Computed values

the elementary step cyclo[CCHCHCHCHCH]* → cyclo[CCCHCHCHCH]* + H* on the Mo(321) surface was studied in rev-vdW-DF2 (remark: not checked against measurements), where its reaction energy E_rxn, non-interacting separate adsorbates equals -0.59 eV.

Within rev-vdW-DF2//r2SCAN+rVV10, the reaction F* + H* → HF(g) (recombinative desorption) at neighbouring atoms of two dimers in one row (Si-F and Si-H) on otherwise bare Si(001)-(2×1) (slab model with a 2.36 nm² lateral cell) (remark: not checked against measurements) is found to have an overall reaction energy, products separated of 2.52 eV, an energy change of reaction up to the adsorbed products of 2.38 eV and a desorption energy of the gaseous product of 0.14 eV.